Hf2TaC3 (space group C2/m, No. 12), (100) surface, slab thickness = 20.4 Å
functional: PBEsol
⟨d_NN⟩: 2.225 angstrom
vertical distance between the film's topmost and bottommost nuclei: 18.29 angstrom
smallest interatomic separation: 2.062 angstrom

PtPdTe4 (space group P21/c), (010) surface, 6.8 Å film
functional: LDA
ionization potential: 5.05 eV